First-principles data

According to BEEF-vdW, C substituting for O (site 5 of 5) in Y2GeO5 [C2/c] (1 in 20) has a net spin magnetization integrated over the cell of 2 μ_B and a highest spin magnetic moment among all atomic sites of 0.783 μ_B.
According to DFT-PBEsol, In(Hg) in FrLiHgS2 [I-4m2] (11.1% In doping) (remark: doubtful) has a net spin magnetization integrated over the cell of 0.433 μ_B and a highest spin magnetic moment among all atomic sites of 0.024 μ_B.
At the DFT-r2SCAN level, Ag substituting for Si in hexagonal diamond Si [P63/mmc] (1 in 48) (remark: doubtful: the moment doesn't fit the electron count, so bands are partly filled on this k-mesh) shows a net spin magnetization integrated over the cell of 1.498 μ_B and a highest spin magnetic moment among all atomic sites of 0.120 μ_B.
According to rVV10, Zr(Pd)^{×} in LiZrPdIn [F-43m] (cell size N_atoms = 32) (remark: doubtful: the moment doesn't fit the electron count, so bands are partly filled on this k-mesh) has a net spin magnetization integrated over the cell of 3.481 μ_B and a highest spin magnetic moment among all atomic sites of 0.695 μ_B.
According to DFT-r2SCAN, Va(Zn)^{×} (site 5 of 6) in MgZn3S4 [P3m1] (cell size N_atoms = 48) (remark: doubtful: the moment doesn't fit the electron count, so bands are partly filled on this k-mesh) has a net spin magnetization integrated over the cell of 1.75 μ_B and a highest spin magnetic moment among all atomic sites of 0.242 μ_B.
According to SOGGA11, Tl substituting for Cd (site 2 of 4) in Cd4S3Te [Pm] (1 in 16) has a net spin magnetization integrated over the cell of 0.926 μ_B and a highest spin magnetic moment among all atomic sites of 0.212 μ_B.
According to DFT-PBEsol, Au(Ni) in La3NiAlS7 [P63] (1 of 4 replaced) (remark: not the ground state) has a net spin magnetization integrated over the cell of 5 μ_B and a highest spin magnetic moment among all atomic sites of 1.103 μ_B.
At the r2SCAN+rVV10 level, P substituting for O (site 3 of 5) in B-type Sc2O3 [C2/m] (1 in 27) shows a net spin magnetization integrated over the cell of 1 μ_B and a highest spin magnetic moment among all atomic sites of 0.413 μ_B.